HSE12 gives Al2Hg2Au3AgSc8 [Cm] (remark: doubtful: it includes the strain energy of another functional's geometry) a ΔE_mix vs. R-3m Sc4Ag2HgAl and R-3m Sc4Au2HgAl of -2.011 meV per atom.
HSE12 predicts that AlHgAuAgSc4 [C2/m] (remark: doubtful: it includes the strain energy of another functional's geometry) has a ΔE_mix vs. R-3m Sc4Ag2HgAl and R-3m Sc4Au2HgAl of -3.546 meV per atom.